Calculated properties

Compound & Symmetry & Case & Theory & Specific surface energy [J/m^2] \\
\hline
IrPt$_8$ & I4/mmm, #139 & (001)-oriented surface, 5.8 Å film & PET-MAD-S 1.6 (machine-learned potential) & 2.02 \\
MoSi2-type Au2Al & I4/mmm & (101) surface, 9.3 Å film & PBEsol & 1.37 \\